1. ScAg₂Si₂ (space group I4/mmm): SevenNet-l3i5 (machine-learned potential) V/N 18 Å3/atom
2. Co₃Al (space group Fm3̄m): HSE06 V/N 12 Å3/atom
3. PbCdSeTe (space group R3m): LDA V/N 27 Å3/atom
4. Cd5SeTe4 (space group R3m): PET-OMat-S (machine-learned potential) V/N 35 Å3/atom